DFT results

Formula, Symmetry, System, Theory, Remark, Result
intermediate in the aqueous cleavage of the Si-O bond of Si(CH3)(OH)2-OSi(OH)3 (a cluster model of a low-k organosilicate) by OH⁻, -, "3 further explicit waters, etchant at 1 mol/L, associative path; at this point: adduct", B3LYP-D4/C-PCM, -, Si(central)–O(leaving) bond length 1.811 Å
single Ir_ad on Si(110) with all top-layer Si atoms singly H-terminated, -, including any reaction with the surface, HSE06+D3(BJ)//r²SCAN+rVV10, "the same calculation in r2SCAN+rVV10 missed its lab check; it reacts with the surface, and a lower structure may well be missing", "atomic binding energy to the surface, referenced to the atom in vacuum (positive if bound) 5.14 eV"
gaseous nPrNH2, -, name: propylamine, binary-encounter-Bethe (BEB) theory on Hartree-Fock orbitals with an ωB97M-V threshold, not checked against measurements, electron collisional ionisation rate coefficient in a Maxwellian plasma with kT_e = 2 eV 2e-16 m³/s; electron collisional ionisation rate coefficient in a Maxwellian plasma with kT_e = 3 eV 1.7e-15 m³/s; electron collisional ionisation rate coefficient in a Maxwellian plasma with kT_e = 5 eV 1.2e-14 m³/s; electron collisional ionisation rate coefficient in a Maxwellian plasma with kT_e = 10 eV 6.8e-14 m³/s
one N atom replacing one O atom in amorphous In-Ga-Zn oxide (In:Ga:Zn atomic ratio 1:2:1), -, "at an O site originally bonded to Ga at 1.85 Å, Zn at 1.94 Å, In at 2.27 Å, Fermi level at the conduction band minimum, against ½N2 and ½O2", DD-PBE0, "a learned potential made the glass; not checked against measurements, and a related check on crystals missed; a single hole may be bound too weakly; one site in one model", E_f (q = 0) 4.39 eV
amorphous In-Ga-Zn oxide (In:Ga:Zn = 2:1:1), -, "O atom (of a hydroxyl; neighbours Ga at 2.03 Å (which has 5 O), In at 2.30 Å (4 O); H at 0.980 Å; 0.98 Å from the defect) at interstitial H (charge -1; as a hydroxyl; nearest metals Ga at 2.4 Å, Ga at 2.7 Å, In at 2.7 Å, Ga at 2.8 Å and Ga at 3.1 Å)", HSE06 ΔSCF on r²SCAN geometries, "a learned potential made the glass; the structure isn't a minimum in HSE06; it may ionize in a larger cell; metals trap two of the electrons, and in HSE06 such forms are almost never as stable as charge +1; without the cell's charged background, about 0.2 eV higher per unit of positive charge", core-electron binding energy shift ΔCEBE of O 1s from the O mean in the defect-free film 1.11 eV
Mg-doped monoclinic ZrO2 (P21/c) with Mg on 6.25% of cation sites and charge-compensating vacancies on 3.12% of O sites, -, "clamped to the polar phase's (001) plane at 0% biaxial strain, in its own lowest orientation, one quasi-random Zr30Mg2O62 cell", r2SCAN meta-GGA, not checked against measurements, "mean static dielectric constant at fixed strain 19.2; zero-frequency out-of-plane permittivity, strain-clamped, with the long axis along the film normal and an in-plane twofold axis 16.6; average ion-clamped dielectric constant ε_∞ 4.72; ε_min^S (static, smallest principal value) 16.4; middle principal static relative permittivity at fixed strain 20.3; greatest principal value of the static relative permittivity tensor at zero strain change 20.8"
Rh5B4, "P63/mmc, #194", r2SCAN structure, r²SCAN + Boltzmann transport with a constant mean free path, not checked against measurements, transverse orbital magnetoresistance Δρ/ρ at Bλ = 100 T nm (averaged over three axes) 2.4 %; transverse orbital magnetoresistance Δρ/ρ at Bλ = 1000 T nm (averaged over three axes) 56 %; orbital LMR at B × MFP = 100 T nm (mean of three axes) 1.2 %; orbital LMR at B × MFP = 1000 T nm (mean of three axes) 19 %
low-cristobalite SiO2(101) surface with 4.9 F per 100 Å², -, "etch step (*O)2SiF2 + FNO(g) → (*O)SiF3 + *ONO (FNO breaking the Si-O back bond; once the site has reacted with 1 HF), 1.63 nm² cell", HSE06-D3(BJ)//r²SCAN+rVV10 with a ωB97M-V cluster correction, r2SCAN+rVV10 missed its lab check on barriers; a lower path may exist, activation barrier relative to the adsorbed reactants 0.69 eV; E(TS) − E(separated reactants) 0.53 eV; backward barrier 0.58 eV; overall barrier height (largest energy of any state relative to any preceding state) 0.69 eV
gaseous Sb2, -, name: diantimony, r²SCAN-D4//ωB97X-D3(BJ), not checked against measurements, first vertical ionization energy 8.57 eV; adiabatic ionization potential 8.34 eV; vertical EA 1.24 eV; EA_ad 1.43 eV; vertical electron detachment energy of the anion 1.38 eV
"Ni solutes at the coherent Σ3 (112) twin, tilt axis [1-10], in bcc Mo", -, "substituting for Mo, 1.37 solute atoms per nm²", LAK + Landauer transport, the same calculation in r2SCAN missed its lab check on pure metals' clean boundaries; may not be converged, RA_doped − RA_clean 0.061 fΩ m²; RA 0.738 fΩ m²; mean electron reflectivity 46.0 %; ballistic Landauer conductance per unit area 0.6231 ×10¹⁵ S/m²
monoclinic HfO2(-111) hydroxylated to 2.3 bridged and 2.3 terminal OH groups/nm², -, "C atom (bonded to 3 H and C) of intact adsorbed MeCHO, coverage 0.76 per nm²", r²SCAN ΔSCF on r²SCAN+rVV10 geometries, not checked against measurements; a bond of the surface opens, core-level C 1s binding-energy shift (relative to C bonded to 3 H and C in gaseous MeCHO) -1.88 eV; initial-state part of the C 1s shift (relative to C bonded to 3 H and C in gaseous MeCHO) -0.38 eV; final-state (screening) part of the C 1s shift (relative to C bonded to 3 H and C in gaseous MeCHO) -1.50 eV
Ge dangling bond back-bonded to three Ge atoms near the GeO2/Ge(001) interface, -, 1.4 Å into the Ge from interface 2, TASK, one site in one model; the same calculation in HSE06 failed its lab check on Si and SiC, defect level (0/-1) above E_V of germanium 0.06 eV